First-principles data

crystal	space group	case	theory	remark	result
Si3H8(ads) → SiH3SiHSiH3(ads) + H(ads) over EtCp-precovered (1.9 per nm²) Co/Si-terminated CoSi(100)	-	in-plane cell area 1.56 nm²	RPBE//rev-vdW-DF2	the barrier may be too high, as the path starts above the reactants' lowest state; the clean surface's cell may differ in width; the clean surface's value is doubtful	ΔΔE_TS (covered − clean, each vs. gas phase) 1.14 eV
m-HfO2	-	interstitial Li neighboring Ti on the Hf site, spin state with total moment 0 μB for defect charge +1 and 1 μB for defect charge 0	HISS	the host also self-traps holes; such values missed their lab check	emission FWHM at 0 K for hole capture in charge state 0 0.52 eV
1T-HfS2	P-3m1	Ni on Hf's site	hybrid DFT (HSE06)	less sure for a partly filled d or f shell; a charge may not be stable; this method missed its lab check	E(−/0) - E_VBM 0.50 eV; E_CBM - E(−/0) 1.37 eV; E(2−/−) - E_VBM 0.66 eV; E_CBM - E(2−/−) 1.20 eV
MoP	P-6m2	free-standing 3.02 nm thick (0001) film, thickness 19 atomic layers, two Mo-terminated surfaces, plus an ordered top-side H adlayer, areal density 5.5 at./nm²	PBEsol + non-self-consistent spin-orbit coupling on rescaled r2SCAN geometries	-	density of states at the Fermi energy per conductor atom 0.531 states/(eV atom)
clean TiC(100) surface	-	ordered monolayer of the thiol C18H38S (R-SH → RS* + ½ H2, R = octadecyl), molecular coverage 3.57 nm⁻², 1 per periodic cell	optB88-vdW on rev-vdW-DF2 geometries	not checked against measurements; noisy by about 0.05 eV	surface work function prior to functionalisation 4.70 eV
Ni(CH2CHCH2)2/N2H4 process for Ni, Ni(CH2CHCH2)2(g) + 3 N2H4(g) → Ni(s) + 6 HCN(g) + 8 H2(g)	-	-	r2SCAN+rVV10//rev-vdW-DF2	this method missed its lab check, putting depositions too far uphill	E_elec(products) − E_elec(reactants) 7.30 eV; Gibbs reaction energy at 200 °C, all gases at 1 bar each -1.21 eV; Gibbs reaction energy at 300 °C, all gases at 1 bar each -2.56 eV; Gibbs reaction energy at 400 °C, all gases at 1 bar each -3.93 eV
In-Ga-Zn oxide (amorphous, 1:4:1 metal atomic ratio)	-	Ga atom (neighbours O at 1.95, 1.97, 2.02, 2.04 and 2.10 Å; H at 1.66 Å; nearest metal Zn at 2.74 Å; 1.66 Å from the defect) at interstitial H (charge -1; as H on metal; nearest metals Ga at 1.7 Å, Zn at 1.8 Å, Ga at 2.8 Å, Ga at 3.0 Å and Ga at 3.1 Å)	DFT (r2SCAN)	such values missed their lab check; a learned potential made the glass; usually not the lowest form at this charge	gallium-71 quadrupolar coupling C_Q -16.1 MHz; asymmetry parameter of the nuclear quadrupole interaction 0.54
V on Si's site with added H near the interface of nitrided SiO2 on the polar faces of 4H-SiC	-	3.1 Å into the 4H-SiC from interface 1, the Si face, (0001), of 4H-SiC against nitrided SiO2	hybrid DFT (HSE06)	one site in one model; not checked against measurements	dissociation energy to interstitial H 4.9 Å inside the 4H-SiC, Fermi level at the top of the 4H-SiC valence band 1.09 eV; binding energy (positive if bound) relative to interstitial H 4.9 Å into the 4H-SiC, Fermi level at mid-gap of 4H-SiC 1.43 eV; hydrogen binding energy (> 0 if bound) relative to the interstitial 4.9 Å within 4H-SiC, EF at the CBM of 4H-SiC 0.55 eV
rearranged form of bare β-Ga2O3(010)	-	recoil ejection of O from the surface, kick along the outward normal to the O atom, which has 3 O-Ga bonds to the surface and lies 1.53 Å below the highest atom, 1.37 nm² cell at 0 K	HSE06 on r2SCAN geometries	not checked against measurements	rigid dissociation energy for loss of neutral O (no atoms relaxed) 6.96 eV
hydroxylated α-Al2O3(1-102), with 4.1 terminal OH and 4.1 bridging OH per nm², after replacing 8.2 OH per nm² by Br	-	removal of one surface atom as AlBr3(g), surface area of 1.22 nm² per cell	HSE06//r2SCAN+rVV10	not checked against measurements; a rebuilt layer, which a real surface needn't reach; an upper bound; the starting surface has a lower form	E_rem, lowest value among the sites found, any ligands sourced from the surface 2.00 eV
CuI	F-43m	in shear on (111) along [11-2], other stresses relaxed	DFT-PBEsol	-	shear stress (true) at 1.4% applied shear strain 0.17 GPa; shear stress (true) at 3.5% applied shear strain 0.41 GPa; shear stress (true) at 7% applied shear strain 0.77 GPa; shear stress (true) at 10.5% applied shear strain 1.09 GPa; shear stress (true) at 14% applied shear strain 1.37 GPa; shear stress (true) at 17.5% applied shear strain 1.61 GPa
amorphous oxide of In and Ga in the atomic ratio 1:5	-	Ga atom (bonded to 5 O; 2.92 Å from the defect) at interstitial H (charge -1; as H on metal; nearest metals Ga at 1.6 Å, Ga at 2.3 Å, Ga at 2.4 Å, Ga at 2.9 Å and In at 3.2 Å)	LAK on r2SCAN geometries	such values missed their lab check; a learned potential made the glass; usually not the lowest form at this charge	gallium-71 quadrupolar coupling C_Q 16.0 MHz
SiBr2I* → SiBr2* + I* on the Si-terminated Mo5Si3(110) surface	-	-	harmonic transition-state theory on r2SCAN+rVV10//rev-vdW-DF2	the same calculation in rev-vdW-DF2 missed its lab check on barriers; further bonds break past the saddle	base-10 logarithm of the forward reaction rate constant in s⁻¹ at 200 °C 10.8; base-10 logarithm of the forward reaction rate constant in s⁻¹ at 300 °C 11.1; base-10 logarithm of the forward reaction rate constant in s⁻¹ at 400 °C 11.3; log10 of the backward rate constant in site⁻¹ s⁻¹ at 300 °C and unit coverages -0.1
diamond (C)	-	substitutional S neighboring substitutional O, charge +2, atom: O with 3 C at 1.52 Å, part of the defect	HSE06 ΔSCF on r2SCAN geometries	such values missed their lab check; one k-point can split like atoms by about 0.3 eV	O 1s core-level binding energy shift relative to interstitial O in charge state 0 3.78 eV
4H-SiC	-	Ca on the C site, 4H polytype, off-center Ca on the hexagonal C site, charge state +2, free-carrier scattering neglected, defect concentration 1×10²⁰ cm⁻³, directionally averaged	HSE06 (partly with r2SCAN force constants) + T-matrix and Boltzmann transport	the same calculation in r2SCAN missed its lab check on dopants that give free carriers; may not be converged in the phonon mesh; rough, as its electronic state depends on the k-points	κL (300 K, defect mass perturbation only) 322 W/m-K
alpha-quartz SiO2	P3221	interstitial K neighboring Ga on the Si site, charge +1, spin 1/2, about C1 symmetry, nucleus: Si with 4 O at 1.60 to 1.62 Å, 3.53 Å from the atom with the most spin	DD-PBE0 on HSE06 geometries	HSE06, which gave the structure, may spread the hole too far	atomic spin population (Voronoi partitioning) -0.001 electrons
ZnO	-	interstitial Na, charge state +1, free-carrier scattering neglected, defect concentration 1 × 10²⁰ cm⁻³, directionally averaged	PBEsol (partly with r2SCAN force constants) + T-matrix and Boltzmann transport	the same calculation in r2SCAN missed its lab check on dopants that give free carriers; the defect's scattering is probably a little low	200 K lattice thermal conductivity 49.5 W/m-K; 400 K lattice thermal conductivity 24.4 W/m-K; 600 K lattice thermal conductivity 15.7 W/m-K
rhombohedral LaAlO3	-	interstitial Cl	DD-RSH-CAM	a lower state may be missing; a charge may not be stable; a further charge may be stable; this method missed its lab check	highest stable charge state 3 e
gaseous MoCl2(NMe2)	-	name: dichloro(dimethylamido)molybdenum	binary-encounter-Bethe (BEB) theory on G0W0 levels//ωB97X-D3(BJ)	not checked against measurements	total electron-impact ionization cross section at 70 eV 21.0 Å²; total electron-impact ionization cross section at 100 eV 20.2 Å²; total electron-impact ionization cross section at 200 eV 15.8 Å²; total electron-impact ionization cross section at 500 eV 9.18 Å²; total electron-impact ionization cross section at 1000 eV 5.54 Å²
bare bixbyite Y2O3(111)	-	reacted HCOOH (split into CHO2 (on Y) and H (on O)), coverage 0.52 per nm²	r2SCAN on r2SCAN+rVV10 geometries	other products may be lower	ΔE_vac relative to the adsorbate-free surface -0.16 eV
tetragonal (P42/nmc) HfO2 with Ho on 6.25% of the cation sites and compensating vacancies on 1.56% of the O sites	-	stress-free, one quasi-random Hf30Ho2O63 cell	DFT-PBEsol	the same calculation in r2SCAN+rVV10 missed its lab check	relative energy (polar Pca2_1 phase = 0) 37.7 meV per formula unit
SiHI2 adsorbed on Si-terminated tetragonal MoSi2(112) precovered with 6.5 Br per nm²	-	1.24 nm² cell	optB88-vdW//rev-vdW-DF2	the same calculation in rev-vdW-DF2 missed its lab check on clean surfaces; the surface itself rearranges; the layer rearranges into a higher form than its reference, and a lower one may exist; an adsorbed state may be short-lived; the layer has a lower arrangement that the search missed	weakening of adsorption relative to the clean surface (positive if weaker) 1.09 eV
cubic BAs	F-43m	Si on As's site next to interstitial H, in its lowest form at each charge	hybrid DFT (HSE06)	the pair may not be bound; not checked against measurements	hydrostatic strain-induced shift in formation energy for charge state q = -2 at ΔV/V = +1.5%, with EF at the valence band maximum -66 meV
an N dangling bond (backed by two Ga and one Al) near the interface of Si3N4 on the polar faces of Al0.25Ga0.75N	-	0.8 Å into the Al0.25Ga0.75N from interface 2, the N face, (000-1), of Al0.25Ga0.75N against Si3N4, total charge 0, reaction: N-H + H′2 → N-H′ + HH′	HISS	one path at one site in one model; not checked against measurements	E(initial) w.r.t. isolated passivated site (q = 0) + gas-phase H2 0.15 eV; relative energy of the final state (zero = neutral passivated site alone + H2 gas) 0.15 eV
wurtzite InN	P63mc	F on N's site, charge +2	HSE06 (partly with r2SCAN force constants) + T-matrix	not checked against measurements; the defect's scattering is probably a little low; a charged defect's resonance can depend on the cell's size	ν_res, lowest resonant scattering frequency of phonons, sharp or broad, from phase shifts 2.2 THz
In-Ga-Zn oxide (amorphous, 2:3:1 metal atomic ratio)	-	12 O atoms (those within 4 Å of the defect) at interstitial H (charge -1; as H on metal; nearest metals Zn at 1.6 Å, Zn at 1.8 Å, In at 2.6 Å, Ga at 3.1 Å and Ga at 3.4 Å)	DFT (r2SCAN)	not checked against measurements; a learned potential made the glass; usually not the lowest form at this charge; includes a lasting rearrangement of the glass; without the cell's charged background, about 0.2 eV higher per unit of positive charge	mean O 1s binding energy shift in the initial-state approximation, relative to the same atoms without the defect -0.04 eV
an O vacancy with added N near the interface of amorphous Al2O3 on amorphous InGaZn4O7	-	1.9 Å into the amorphous Al2O3 from interface 1	DFT (r2SCAN)	one site in one model; a metastable level in HSE06; the defect moves or rebonds away from this site; includes a wider rearrangement of the stack; its depth differs with its charge; the same calculation in HSE06 missed its lab check	Et − Ev (+3/+2), a-InGaZn4O7 1.20 eV
amorphous Ga-Zn oxide (Ga:Zn = 5:1)	-	Ga atom (neighbours O at 1.83, 1.85 and 1.86 Å; H at 1.56 Å; nearest metal Ga at 2.87 Å; 1.56 Å from the defect) at an O vacancy holding one H (charge +1; as H on metal; the missing O was bonded to 2 Ga and 1 Zn; nearest metals Ga at 1.6 Å, Zn at 2.3 Å, Ga at 2.8 Å, Ga at 2.8 Å and Ga at 3.2 Å)	r2SCAN ΔSCF	not checked against measurements; a learned potential made the glass; without the cell's charged background, about 0.2 eV higher per unit of positive charge	EB(Ga 2p) − ⟨EB(Ga 2p, defect-free film)⟩ -0.19 eV
bilayer of SnSSe (S-Sn-Se from the bottom) in AbC BaC stacking	-	site letters run upward through the stack, cations lowercase and anions uppercase	DFT (LDA)	not checked against measurements	VBM relative to the vacuum level above -6.016 eV; CBM energy referenced to the top-surface vacuum level -5.296 eV
Hf0.5Zr0.5O2, polar orthorhombic Pca21 structure, O sublattice 3.12% vacant with no charge compensation	-	0% biaxial strain relative to the polar phase's (111) plane, lowest-energy orientation for this phase, one Hf16Zr16O62 SQS cell	r2SCAN+rVV10	-	mean net Bader charge of Hf 2.71 e; mean net Bader charge of Zr 2.55 e; mean net Bader charge of O -1.36 e
the gas-phase dissociative electron attachment e⁻ + BMe2(OtBu) → BMe2 + OtBu⁻	-	-	CCSD(T)//ωB97X-D3(BJ)	not checked against measurements	thermochemical onset at 0 K 3.97 eV
CHOH(ads) → HCO(ads) + H(ads) on HfSi(210) (Si termination, b < c < a setting)	-	-	optB88-vdW//rev-vdW-DF2	the same calculation in rev-vdW-DF2 missed its lab check	forward activation barrier from the adsorbed reactant 0.79 eV